- BaCaH2N2 (I41md): PBEsol+D3 (remark: doubtful: the cell and its end members may not have kept one structure) energy of mixing from BaHN and CaHN in the I4mm structure 67.54 meV/atom